Simulation summary

Crystal	Space group	Case	Method	Remark	Result
CoSn	P63/mmc, No. 194	-	r²SCAN	-	V/N 16.7 A^3/atom
TiCo2Ni	P4/mmm, No. 123	neutral Co vacancy defect (v(Co)), 32-atom supercell, elemental reference states	r2SCAN+rVV10	doubtful: it includes the strain energy of another functional's geometry	E_form 2.12 eV
FeIrRhPd	P4mm	neutral Ir-on-Rh antisite, 32-atom cell, from the pure elements	r²SCAN	doubtful	E_form 0.12 eV
Ba2SrCa	P4mm, No. 99	neutral antisite Ba on the Sr sublattice (Ba(Sr)), 32-atom simulation cell	r2SCAN+SOC	-	DOS near E_F (about ±0.4 eV) 1.339 states/eV per atom
IrRh2	I41/amd, No. 141	-	PBEsol+DMFT	-	maximum dynamically screened moment of a d shell in the paramagnetic state 0.106 μ_B; maximum short-time (τ = 0) d-shell moment 1.304 μ_B; m*/m_band 1.129
RbLi2SbBr6	R-3, No. 148	-	PBEsol	-	min. optical phonon freq. at Γ (imag. as negative) 39.64 1/cm
TiRh6Al5	Cmmm	(010) surface, 19.0 Å film	PBEsol	-	DOS near E_F (about ±0.2 eV) 0.426 states/eV per atom
Nb4Au (0 0 1) surface	C2/m, No. 12	thickness t = 21.7 Å	r2SCAN+rVV10	-	WF 3.69 eV
Cs2K2TeSe	Imma, No. 74	-	PET-OMat-S (machine-learned potential)	-	speed of sound (shear waves, polycrystal) 1.172 km/s; θ_D from elastic constants 109.8 K
Cd3Hg2STe4 (11-20) surface	R3m, No. 160	thickness t = 6.8 Å	HSE06	-	E_vac − E_VBM 5.67 eV
NiAlP	F-43m, No. 216	-	PBEsol	-	min. optical phonon freq. at Γ (imag. as negative) 258.2 1/cm
Mg3Cd2Zn3O8	Pm, No. 6	-	r²SCAN	-	unit cell dimension a 5.719 Å; b lattice parameter 3.321 Å; cell length c 10.82 Å
Sc4GaAlN2 (11-20) surface	P-6m2, No. 187	thickness t = 8.0 Å	PET-OMAD-S (machine-learned potential)	-	surface energy σ 1.52 J/m2
Cu4Hg2Si2Te3S5	Pm	-	PBEsol	-	calculated bandgap 0.00 eV
MnAl	Pm-3m, No. 221	Re on the Al site (Re(Al)), 1 in every 16 substituted	HSE06	doubtful	net μ_spin per cell 59.17 μ_B
HfSnTe4	Cmc21, No. 36	neutral Hf vacancy defect (v(Hf)), 36-atom simulation cell	r2SCAN+D3(BJ)	-	mean radial shift ⟨Δr⟩ of the defect's first neighbours (negative if inward) -0.007 Å; maximum host-atom displacement 0.386 Å
Sc6Sb5Se	C2/m	(010) surface, 6.1 Å film	SOGGA	-	WF 4.21 eV
Al5As2P2Sb	Imm2, No. 44	-	r²SCAN	-	B_0 76 GPa
Ni2GeO4	Fd-3m	Rh substituting for Ni, 1 in 8	r²SCAN	-	substitution energy E_sub 2.57 eV
PdAuSnBi	P3m1	neutral Pd vacancy, 36-atom cell, from the pure elements	HSE06	doubtful: it includes the strain energy of another functional's geometry	E_form 1.14 eV
RuNi4 (0 0 1) surface	Immm, No. 71	thickness t = 18.6 Å	SevenNet-0 (machine-learned potential)	-	surface energy σ 2.15 J/m2
CaZn2Al2	P4/nmm	(110) surface, 8.3 Å film	PBEsol	-	calculated bandgap 0.00 eV
MoZnInF6 (11-20) surface	P312, No. 149	thickness t = 8.2 Å	PBEsol	-	maximum local spin moment 1.899 μ_B
Mg2ScNbO6	R3, No. 146	Hf on the Nb site (Hf(Nb)), 1 in every 4 substituted	PBEsol	-	net μ_spin per cell 1 μ_B; maximum local spin moment 0.145 μ_B
Fe3Ge	Pm-3m, No. 221	-	PBEsol+DMFT	-	maximum dynamically screened moment of a d shell in the paramagnetic state 1.759 μ_B; maximum short-time (τ = 0) d-shell moment 2.313 μ_B
Pt3Si	C2/m	-	PBEsol+SOC	-	DOS near E_F (about ±0.4 eV) 0.320 states/eV per atom
LaZn4 (1 0 0) surface	Cmcm, No. 63	thickness t = 12.5 Å	PBEsol	-	WF 3.83 eV
Nb2PtAl3	P63/mmc, No. 194	-	PET-MAD-S 1.6 (machine-learned potential)	-	min. optical phonon freq. at Γ (imag. as negative) 75.35 1/cm
HfNbTi2O8	Pmm2, No. 25	neutral O vacancy defect (v(O)) (site 5 of 8), 24-atom simulation cell	r²SCAN	-	DOS near E_F (about ±0.4 eV) 0.334 states/eV per atom
RuCoNiAl	-	(100)-oriented film, t ≈ 7 Å, outermost Al atoms replaced with Ir	PBEsol+DMFT	-	maximum dynamically screened moment of a d shell in the paramagnetic state 1.334 μ_B; maximum short-time (τ = 0) d-shell moment 1.790 μ_B; m*/m_band 2.049
BaAu2Al3 (1 1 0) surface	C2/m, No. 12	thickness t = 4.2 Å	r²SCAN	-	surface energy σ 0.84 J/m2
Pt3Cu2Al10	C2/m, No. 12	neutral Al vacancy defect (v(Al)) (site 2 of 5), 45-atom simulation cell	PBEsol	doubtful: the k-mesh, or the interpolation on it, may be too coarse	DOS near E_F (about ±0.4 eV) 0.370 states/eV per atom